Formula & Symmetry & System & Method & Theoretical minimum direct energy gap [eV] \\
\hline
(010) Al2In3NP4 surface & Cm & film 3.9 angstroms in thickness & r2SCAN+rVV10 & 2.503 \\
(001) AlLiSi2O6 surface & C2/c & film 9.8 angstroms in thickness & HSE06 & 5.040 \\
(010) InCaBr3 surface & Cmcm & film 13.8 angstroms in thickness & r2SCAN & 3.492 \\
(10-10) Al5ScN6 surface & P31m & film 14.3 angstroms in thickness & HSE06 & 4.385 \\